Computed values

According to r2SCAN, Mn2VTaSb2 (space group P-4m2) has a heat of formation of -0.10 eV/atom. According to r2SCAN+rVV10, La2Ni2Se5 (space group C2) has a heat of formation of -1.33 eV/atom. At the r2SCAN+rVV10 level, PtCaO3 (space group Cmcm) shows a crystal density of 8.32 g/cm3, a decomposition energy (negative if stable) of -36 meV/atom and a cohesive energy Ec of 5.23 eV/atom. At the DD-RSH-CAM level, Ca3N2 (space group R-3c) shows a calculated band-gap energy of 2.02 eV. When Ca3N2 (α, anti-bixbyite, Ia-3) is measured, the band gap is 1.55 eV. At the r2SCAN level, Li3WO5H (space group Cc) shows a bulk modulus B0 of 78 GPa. At the HSE06 level, CaAl2SiC3 (space group Pnma) shows a calculated band-gap energy of 1.70 eV. According to r2SCAN+U, Ti12Cs23O35 (space group Cm) (remark: the magnetic order is undecided) has a magnetic moment of 0.01 μB per atom. According to r2SCAN, Ru2Fe6Ca2Sr2GeSi7 (space group P4mm) has a crystal density of 5.11 g/cm3, a cohesive energy Ec of 4.63 eV/atom and an electronic DOS g(EF) of 0.383 per eV per atom. At the r2SCAN+rVV10 level, Bi4Ag2PdLa2 (space group Amm2) shows a crystal density of 10.04 g/cm3, a decomposition energy (negative if stable) of 39 meV/atom, a cohesive energy Ec of 3.91 eV/atom and an electronic DOS g(EF) of 0.42 per eV per atom. According to r2SCAN, Sn3PtTa2 (space group Cmcm) has a volume of 21.3 Å³ per atom. According to r2SCAN, the (103) facet of IrMn2 (space group I4/mmm) has a workfunction of 4.78 eV. According to r2SCAN+rVV10, VGa2CoTe6 (space group P3m1) has a volume of 27.9 Å³ per atom. According to r2SCAN+rVV10, SrCdSn (space group P63mc) has a bulk modulus B0 of 44 GPa. According to r2SCAN, WAlLu2N5 (space group P21/c) (no spin) has a crystal density of 8.11 g/cm3 and a cohesive energy Ec of 6.29 eV/atom. According to diffusion Monte Carlo on cohesion (with LDA's fixed nodes, against r2SCAN), K24Al2Si2Sb6P6Te (space group P-3) has a change in cohesive energy on going from DFT to diffusion QMC of -0.04 eV/atom. According to r2SCAN, Th2COTe (space group I-4m2) has a crystal density of 9.16 g/cm3, a decomposition energy (negative if stable) of -46 meV/atom and a cohesive energy Ec of 6.96 eV/atom.